Crystal  Symmetry  Functional  Formation enthalpy [eV atom⁻¹]
In6P2AsSb3  P3m1  r2SCAN meta-GGA  -0.26